NbW3Mo8 (space group Cmmm) | DFT (r2SCAN) | abs. cross section per particle volume (small sphere in water, 400–700 nm): 9.5 μm²/μm³ | abs. cross section per particle volume (small sphere in water, 700–1350 nm): 4.4 μm²/μm³